DFT results

RPBE predicts that ZrN (space group Fm3̄m) (in uniaxial strain normal to (111), lateral lattice held) (remark: not checked against measurements; in r2SCAN an instability sets in before the peak) has a theoretical strength in uniaxial strain, taken at the first true-stress peak of 75.8 GPa and a critical engineering strain εc at peak tensile stress of 45 %.
DFT (r2SCAN) predicts that an O atom (bonded to 2 Ga and 1 Zn; to 1 Ga and 2 Zn without the defect; 1.81 Å from the defect) at an O vacancy with one H 2.8 Å away (charge -1; as H on metal; the missing O was bonded to 2 Ga and 1 Zn; the metals nearest to the vacant site are Ga at 1.5 Å, Zn at 1.9 Å, Ga at 2.1 Å, Zn at 3.3 Å and Ga at 3.4 Å) in amorphous gallium zinc oxide with an atomic Ga:Zn ratio of 1:1 (remark: such values missed their lab check; a learned potential made the glass; metals trap two of the electrons) has a ¹⁷O QCC (C_Q) of 4.50 MHz and a quadrupolar asymmetry of 0.23.
r2SCAN+rVV10 predicts that the reaction Sn(CH3)2* + F* + Al(CH3)3(g) → Sn(CH3)3* + AlF(CH3)2(g) at a top Sn atom (originally bonded to 5 O and 1 F) on fluorinated rutile SnO₂(110) surface with F coverage of 9.3 nm⁻² (1.29 nm² cell) (remark: not checked against measurements; a state may be metastable; sensitive to the slab's thickness) has a ΔE of ligand uptake of -0.61 eV.
r2SCAN with half a core hole gives an O atom (neighbours Ga at 1.86 Å (which has 4 O), Ga at 1.88 Å (5 O), In at 2.22 Å (6 O)) in amorphous InGaZnO4 (cooled at 270 K/ps) (defect-free, quenched sample 7, 1 eV broadening, energy scale calibrated to ZnO's measured peak) (remark: not checked against measurements; a learned potential made the glass) an O K-edge absorption cross section at the 1st of 3 peaks of 1.42 Mb, an oxygen K-edge photoabsorption cross section at peak 2 of 3 of 0.79 Mb and an O K-edge XANES peak cross-section (peak 3 of 3) of 0.50 Mb.